Calculated properties

zinc in place of an tantalum atom in amorphous Ta₄N, avg. over sites by PBEsol on r2SCAN geometries (remark: not checked against measurements; a learned potential made the glass; sites were chosen for an easy hop of the host's atom) → binding energy to a neighbouring Ta vacancy (positive if they attract) 0.01 eV, barrier to hop into a neighbouring Ta vacancy 0.39 eV, activation energy of the vacancy hop relative to Ta's own (barrier difference less binding) -0.39 eV
clean GaAs (110) facet, reaction Ga(CH3)3(g) → Ga(CH3)2* + CH3* (dissociative adsorption; Ga(CH3)2 goes to the Sb atom and CH3 to the Ga atom) at two bonded surface atoms (bare Ga and bare Sb), periodic surface cell, 1.35 nm² by HSE06-D3(BJ)//r2SCAN+rVV10 (remark: not checked against measurements) → adsorption energy before reaction (negative if bound) -1.03 eV, reaction energy (from the separated reactants to the product) -1.44 eV
MgZn3Se4 [P-43m], S on Se's site, an ordered alloy, with the pure elements as reservoirs by HSE06 (remark: not checked against measurements) → formation energy with Fermi level in mid gap -0.21 eV, most stable charge with Fermi level in mid gap 0.00 e, formation energy with Fermi level at valence band top (charge 0) -0.21 eV
clean (110) surface of molybdenum, Cl atom (bonded to Al, and to Mo of the surface) of intact adsorbed AlMeCl2, surface coverage 0.89 nm⁻² by PBEsol ΔSCF on r2SCAN+rVV10 geometries (remark: its lab check passed, but had no case like this; at best metastable, as a reacted form is lower) → core-level Cl 2p3/2 binding energy (from the Fermi level, calibrated to one measured line) 198.95 eV
amorphous ternary oxide containing indium and zinc in a mole ratio of 1 to 5, O atom (bonded to 4 Zn at 1.93 to 1.99 Å), defect-free, melt-quenched sample 6 by LAK on r2SCAN geometries (remark: such values missed their lab check; a learned potential made the glass) → quadrupole coupling C_Q of ¹⁷O 3.32 MHz
clean Ge(100)-p(2×2) surface with asymmetric dimers, Ta atom (in C8H24N4Ta; bonded to 4 N, and to Ge of the surface) of the adsorbed product of the step Ta(NMe2)5 → Ta(NMe2)4* + NMe2*, surface coverage 0.78 nm⁻² by r2SCAN on r2SCAN+rVV10 geometries (remark: the product may have lower forms; less sure, as electrons probably drifted into a level that the hole pulls down) → Bader charge of Ta (with the core hole, counting its charge) 1.90 e, adsorbate's gain of Bader electrons with the core hole (which overstates the charge transfer) 0.66
amorphous ternary oxide containing indium and zinc in a mole ratio of 1 to 3, Zn atom (bonded to 4 O at 1.94 to 2.05 Å) (the lower in coupling of 2 such), defect-free, melt-quenched sample 5 by LAK on r2SCAN geometries (remark: such values missed their lab check; a learned potential made the glass) → quadrupole coupling C_Q of ⁶⁷Zn 14.2 MHz
missing oxygen atom in amorphous In-Ga-Zn oxide with In, Ga and Zn in the atomic ratio 2:1:1, structure 2, 171 atoms per cell by DD-PBE0 (remark: a learned potential made the glass; not checked against measurements) → transition level below conduction band (+2/0, between each charge's most stable site) -0.11 eV
gallium(III) nitride, Mn on the Ga site neighboring Zn on the Ga site, charge -1, spin 2, about Cs symmetry, nucleus: Ga with 4 N at 1.92 to 1.95 Å, 3.2 Å from the atom with the most spin, mean of 2 alike by DD-PBE0 on HSE06 geometries → quadrupole coupling eQVzz/h of ⁶⁹Ga -4.28 MHz, net spin on the atom (in its Voronoi cell) 0.012 electrons
niobium metal [Im3̄m], free-standing (110) slab, 1.17 nm thick,, thickness: 5 atomic layers, top-side adsorbate: ordered O at 6.4 atoms/nm², temperature: 300 K, transport direction: [001] by PBEsol on rescaled r2SCAN geometries (remark: not checked against measurements) → ballistic conductance per width (Fermi level shifted by -0.2 eV) 21.6 G₀/nm, ballistic conductance per width (Fermi level shifted by -0.1 eV) 20.8 G₀/nm, ballistic conductance per width (Fermi level shifted by +0.1 eV) 20.0 G₀/nm, ballistic conductance per width (Fermi level shifted by +0.2 eV) 19.6 G₀/nm
aqueous cleavage of the B-O bond of BF2-OSi(OH)3 (a cluster model of borosilicate glass) by HO2⁻ (keeping its O-O bond), with 3 extra explicit water molecules and 1 M etchant, via an associative route by r2SCAN-D4/SMD//B3LYP-D4 (remark: this method missed its lab check; rough, as its top isn't a saddle) → Gibbs energy barrier at 25 °C (largest rise from the reactants or any minimum reached first) 104.6 kJ/mol, log10 of the Eyring rate per bond in s⁻¹ (25 °C, 1 mol/L of etchant) -5.5
amorphous ternary oxide containing gallium and zinc in a mole ratio of 1 to 2, O atom (bonded to 2 Ga and 1 Zn; to 2 Ga and 2 Zn without the defect; 3.90 Å from the defect) at an O vacancy holding one H (charge -1; as H on metal; the missing O was bonded to 1 Ga and 3 Zn; nearest metals Zn at 1.3 Å, Ga at 1.7 Å, Zn at 2.0 Å, Zn at 2.1 Å and Zn at 3.2 Å) by LAK on r2SCAN geometries (remark: such values missed their lab check; a learned potential made the glass; it may ionize in a larger cell; metals trap two of the electrons, and in HSE06 such forms are almost never as stable as charge +1) → quadrupole coupling C_Q of ¹⁷O 4.42 MHz